Calculations on a surface W atom (bonded to O and 10 W, and to N of the adsorbate; 1.1 Å below the adsorbate-free surface's top heavy atom) beside the adsorbed product of the step NH3 → NH2* + H* (NH3 dissociates at a bond to H) on W(110), with half a layer of O in threefold hollows (2×1) (coverage 0.88 per nm²) with RPBE ΔSCF on r2SCAN+rVV10 geometries (remark: its lab check passed, but had no case like this; the product may have lower forms) yield a W 4f7/2 binding energy (referenced to the Fermi level, calibrated to one measured line) of 31.66 eV and a W 4f7/2 core-level shift with respect to the substrate line of 0.27 eV.